{"formula": "VSiC₂", "sg": "P3m1", "case": "(112̄0) slab, t_film = 7.8 Å", "xc": "PBEsol", "mean distance to the closest neighbouring atom [angstrom]": 1.858, "film thickness t from the outermost nuclear positions [angstrom]": 6.441, "smallest interatomic separation [angstrom]": 1.795}
{"formula": "BaPtSi₃", "sg": "I4mm", "case": "substitutional strontium impurity at the barium site, sublattice concentration 1/5", "xc": "r²SCAN+SOC", "average DOS within approximately ±0.4 eV of the Fermi level [states/eV per atom]": 0.307}
{"formula": "AlBN2", "sg": "Pmc21", "case": "(010) surface, 10.1 Å film", "xc": "PBE", "surface energy γ [J/m^2]": 2.71}
{"formula": "Si₄GeC₃", "sg": "Cmm2", "case": "substitutional antimony impurity at the germanium site, biaxially strained by -3% in the ordered crystal's own (110) plane, 1 out of 4", "xc": "PBE", "average DOS within approximately ±0.4 eV of the Fermi level [states/eV per atom]": 0.100}
{"formula": "InGa₃Te₂SeS", "case": "two-dimensional crystal", "xc": "PBE+D3(BJ)", "remark": "doubtful: it includes the strain energy of another functional's geometry", "mixing enthalpy ΔH_mix with respect to In₄Te₂SeS and Ga₄Te₂SeS in the same 2D structure [meV per atom]": 17.30}
{"formula": "Ge4SSeTe2", "sg": "Pm", "case": "sheet, 1 layer", "xc": "rev-vdW-DF2", "mh* (harmonic average over directions) [m_e]": 0.169}
{"formula": "Ta₃Ge₅Si", "sg": "C2", "case": "(001) slab, t_film = 6.7 Å", "xc": "r2SCAN", "remark": "doubtful: it includes the strain energy of another functional's geometry", "surface energy γ [J/m^2]": 1.86}
{"formula": "RuNiAgAl₂", "sg": "I4mm", "case": "substitutional indium impurity at the silver site, sublattice concentration 1/5", "xc": "PBEsol", "lattice parameter along the a axis [angstrom]": 3.000, "c-axis length [angstrom]": 15.12, "mean dopant–neighbour distance over the 14 closest atoms [angstrom]": 2.870, "relative change in volume per atom [%]": 1.318}